| crystal | system | method | remark | mean ICOHP per F-Mg bond, added F with 3 Mg neighbors [eV] | mean fluorine–magnesium bond order (ICOBI) for added fluorine bound to 3 Mg |
|---|---|---|---|---|---|
| surface formed by adsorbing HF on bare MgO(100) at an areal density of 5.7 nm⁻² | 1.41 nm² cell | r2SCAN+rVV10 | a rebuilt layer, which a real surface needn't reach; from a provisional projection | -1.20 | 0.10 |